Computed values

Within r²SCAN on r²SCAN+rVV10 geometries, intact adsorbed Al2Cl6 on bare Cu(111) (coverage 1.14 per nm²) (remark: partly dissociated, with a bond stretched by over 18%; at best metastable, as a reacted form is lower) is found to have a work function Φ of the adsorbate/substrate system of 5.47 eV.
Within r²SCAN on r²SCAN+rVV10 geometries, adsorbed atomic F on bare cubic TaN(100), distorted (coverage 0.65 per nm²) (remark: the thin slab distorts; the surface is metastable, as it has a lower form) is found to have a work function Φ of the adsorbate/substrate system of 3.55 eV.
Intact adsorbed NH on bare Mo(110) (coverage 0.89 per nm²) was studied in r²SCAN on r²SCAN+rVV10 geometries, where its work function Φ of the adsorbate/substrate system equals 4.39 eV.
Within r²SCAN on r²SCAN+rVV10 geometries, intact adsorbed (1,3-cyclohexadiene)(methylcyclopentadienyl)iridium on Ir(111) with a quarter monolayer of O adsorbed at fcc hollows in a (2×2) pattern (adsorbed at a surface density of 0.98 × 10¹⁴ per cm²) (remark: partly dissociated, with a bond stretched by over 18%; a bond of the surface opens) is found to have a work function Φ of the adsorbate/substrate system of 4.00 eV.
The adsorbed product of the step Co(C5H5)(CO)* → Co(C5H5)* + CO* (earlier: CoCp(CO)2 dissociates at its bond to CO) on pristine Pt(111) (adsorbed at a surface density of 0.94 × 10¹⁴ per cm²) was studied in r²SCAN on r²SCAN+rVV10 geometries (remark: the program warned about the relaxation's electronic state; the product may have lower forms), where its work function Φ of the adsorbate/substrate system equals 5.12 eV.
Reacted SiI4 (split into Si (on W) and 4 × I (on W)) on pristine W(110) (adsorbed at a surface density of 0.88 × 10¹⁴ per cm²) was studied in r²SCAN on r²SCAN+rVV10 geometries (remark: other products may be lower), where its work function Φ of the adsorbate/substrate system equals 4.11 eV.
Within r²SCAN on r²SCAN+rVV10 geometries, intact adsorbed SiCl2 on Ru(0001) with 1 ML of H in fcc sites (adsorbed at a surface density of 0.99 × 10¹⁴ per cm²) (remark: a bond of the surface opens) is found to have a work function Φ of the adsorbate/substrate system of 5.25 eV.
Within r²SCAN on r²SCAN+rVV10 geometries, the adsorbed product of the step AlMe* → Al* + Me* (earlier: AlMe3 monomer dissociates at its bond to Me, then the fragment gives Me to the face) on bare Co(0001) (coverage 1.19 per nm²) (remark: the product may have lower forms) is found to have a work function Φ of the adsorbate/substrate system of 3.87 eV.